Calculated properties

C2N2 [Pbca], at 4 GPa by r2SCAN+D3(BJ)-ATM -> volume 12.8 Å³/atom
tetragonal Au₂MoNb₂ [#139] by hybrid DFT (HSE06) -> volume 17.0 Å³/atom
rhombohedral Hg₃S₅Zn₂ [#160] by Stillinger-Weber (force field) -> shear modulus (Hill average) 27.60 GPa, Young's modulus (Hill average) 74.53 GPa, elastic constant C11 126.1 GPa, elastic constant C12 63.61 GPa, elastic constant C13 60.48 GPa, elastic constant C33 125.7 GPa
monoclinic Hg₃MgSSe₂Te [#8], ε_biax = +2.4% in the (100) plane, all other strains zero by SevenNet-l3i5+D3(BJ) (machine-learned potential) (remark: without LO-TO splitting) -> highest zone-center phonon frequency 284 cm-1